Calculated properties

Formula, Symmetry, Method, Result
Sr₂YRh₄Sb₃, No. 115, r²SCAN, Im ε_inter at ħω = 0.5 eV 41; Im ε_inter at ħω = 0.75 eV 37; Im ε_inter at ħω = 1 eV 29; Im ε_inter at ħω = 1.25 eV 18; Im ε_inter at ħω = 1.5 eV 12; Im ε_inter at ħω = 2 eV 11
YRhIn, No. 62, r²SCAN, Vzz(Y) 3.71 ×10²¹ V/m²; η of the EFG at Y 0.10; Vzz(Rh) 8.76 ×10²¹ V/m²; η of the EFG at Rh 0.54; Vzz(In) -10.2 ×10²¹ V/m²; η of the EFG at In 0.30